Simulation summary

solid Ti(C5H4SiMe3)(C7H7) (C5H4SiMe3 has SMILES C[Si](C)(C)c1cc[cH-]c1, C7H7 has SMILES C1=CC=C[CH-]C=C1), molecular crystal, P21/c symmetry, primitive-cell Z = 4, hypothetical structure with the Zr analogue as template | rev-vdW-DF2 (remark: this method missed its lab check on differences between like compounds; probably too high, as the crystal has no thermal expansion or disorder) | ΔS_subl (T = 298 K, P = 1 bar) 220 J/(mol K)
a-InZnO (In:Zn = 1:3), In atom (bonded to 6 O; 3.32 Å from the defect) at an O vacancy (charge 0; the missing O was bonded to 1 In and 3 Zn; nearest metals Zn at 1.7 Å, Zn at 1.8 Å, In at 2.0 Å, Zn at 2.4 Å and In at 3.3 Å) | HSE06 on r2SCAN geometries (remark: such values missed their lab check, which had only other elements; a learned potential made the glass; the sign means little, as η is near 1) | ¹¹⁵In quadrupolar coupling constant C_Q 147 MHz
La7Rh3 (P6_3mc), after r2SCAN structural relaxation | r²SCAN | v_F (Fermi-surface average) 2.20 ×10⁵ m/s
zinc-blende CdS (F-43m), Cl on S's site, in the growth that favours it most, with chemical potentials relative to the elements of -2.06 eV for Cl and -1.61 eV for S | r2SCAN with HSE06 band edges + a hydrogenic model with r2SCAN's band mass (remark: not checked against measurements) | E_form at the VBM (q = 0) 0.62 eV
an isolated pair of neutral F and Cd atoms, lowest electronic state found, spin-unrestricted | scalar-relativistic CCSD(T) (remark: unlike r2SCAN's) | excess of α over β electrons at an interatomic distance of 0.25 Å 1 | excess of α over β electrons at an interatomic distance of 0.3 Å 1
amorphous SiO2 with 4.1 OH per nm², band of the bend of OH bonded to Si (the 2nd highest in wavenumber of 3 such; one mode per cell) at the reacting site after the step O-H* + SiMe2(NMe2)2 → O-SiMe(NMe2)2* + CH4, 1.5 nm² cell | rev-vdW-DF2 (remark: not checked against measurements; one small patch, and a learned potential made the glass; the product may have lower forms) | IR intensity per cell with the field normal to the surface 8.4 km/mol
CCCCC* fragmentation step giving CCC* + C2* on a θ-CuAl2(001) slab terminated by Al | rev-vdW-DF2 (remark: the surface itself rearranges) | d(C–C) at the saddle point for the bond being cleaved 2.26 Å | ν_imag of the transition state (magnitude, slab frozen) 272 1/cm | total net Bader charge of the adsorbed species in the TS geometry -4.71 e | zero-point vibrational energy correction to the forward reaction barrier -0.04 eV
bare Ta(110), ordered monolayer of the carboxylic acid C9H18O2 (R-COOH → RCOO* + ½ H2, R = octyl), 4.35 molecules per nm², 1 per cell | rev-vdW-DF2 (remark: this kind of calculation missed its lab check; such changes were mostly too negative; a carboxylate has bent over, and binds through its carbon too) | Φ_coated − Φ_uncoated -1.61 eV
Si–O bond scission in aqueous Si(OH)3-OSi(OH)3, a molecular model of SiO2, by H2O with the aid of H2SO4, 3 additional explicit water molecules, 1 M preassociated etchant, associative pathway | ωB97M-V/C-PCM//B3LYP-D4 (remark: this method missed its lab check) | Gibbs free energy of association of the separated reactants into the reactant complex at 25 °C 3.8 kJ/mol | Gibbs free energy of the first intermediate (adduct) relative to the separated reactants at 25 °C 51.2 kJ/mol | G(TS2) − G(separated reactants) for H transfer at 25 °C 61.2 kJ/mol | ΔG(separated reactants → adduct Int2) at 25 °C 62.0 kJ/mol | Gibbs free energy of TS3 (Si-O bond cleavage and H transfer) relative to the separated reactants at 25 °C 64.9 kJ/mol | product-complex free energy at 25 °C, referenced to the free reactants 35.3 kJ/mol
monoclinic ZrO2 (P21/c), Y on Zr's site, in its lowest form at each charge | DD-r2SCAN (remark: not checked against measurements) | lowest of the three principal elastic dipole components, charge -1, Fermi level pinned to the VBM (positive = lattice dilation) 5.8 eV | elastic dipole tensor, middle principal component, q = -1, E_F at VBM, positive if the defect expands the lattice 8.5 eV | largest eigenvalue of the defect force-dipole tensor at charge -1, with the Fermi level at the valence band edge (positive when the defect expands the lattice) 12.5 eV
cyclo-CH2CH2CH2CH2CH2CH2 adsorbed on Cu(111) | detailed balance with unit sticking on rev-vdW-DF2 (remark: this method missed its lab check on binding energies) | log10 k_des (s⁻¹) at 200 °C 10.0 | log10 k_des (s⁻¹) at 300 °C 10.8 | log10 k_des (s⁻¹) at 400 °C 11.4
Mo(OH)N on Mo/N-terminated β-Mo2N(001) | optB88-vdW//rev-vdW-DF2 (remark: the same calculation in rev-vdW-DF2 missed its lab check) | E_f (vs. Mo(s), NH3(g), H2O(g), H2(g)) -0.79 eV
gaseous ZnEt2, name: diethylzinc (DEZ) | ωB97M-V without VV10//ωB97X-D3(BJ) (remark: not checked against measurements) | static isotropic electronic polarizability α_iso 11.6 Å³
gas-phase dissociative electron attachment e⁻ + MoCl3(NMe2) → MoCl3⁻ + NMe2 | r2SCAN-D4//ωB97X-D3(BJ) (remark: not checked against measurements) | minimum energy thermochemically required for the reaction at 0 K 0.55 eV
polar orthorhombic (Pca21) ZrO2 with Y on 6.25% of the cation sites and compensating vacancies on 1.56% of the O sites, ε = -1% (biaxial), (001) film, Zr30Y2O63 SQS supercell, uniform P reversal along the tetragonal-mediated path | r2SCAN+rVV10 (remark: this method missed its lab check; real films switch at far lower fields) | intrinsic switching field from the maximum slope of the energy path, forward 7.5 MV/cm | theoretical intrinsic coercivity from the steepest slope of the polarization-reversal path, backward 5.3 MV/cm
amorphous InGaZnO4 quenched at 270 K/ps, H atom (neighbours Zn at 1.79 Å (which has 4 O); nearest O at 2.00 and 2.31 Å) with the most spin in its sphere at interstitial H (charge 0; as H on metal; nearest metals Zn at 1.8 Å, Ga at 2.3 Å, Zn at 2.4 Å, Ga at 2.5 Å and Ga at 3.3 Å) | r²SCAN (remark: a learned potential made the glass; the structure isn't a minimum in HSE06; this form is never the stable one in HSE06) | one-third of the trace of the ¹H hyperfine tensor 1005 MHz | principal value of A(¹H) with the smallest magnitude 1002 MHz | ¹H hyperfine interaction along the principal axis of second-strongest coupling 1007 MHz | largest-magnitude principal value of the ¹H hyperfine tensor 1008 MHz